DFT results

In2BP3 in I-4m2 was studied in LAK, where its volume equals 21.1 Å³/atom.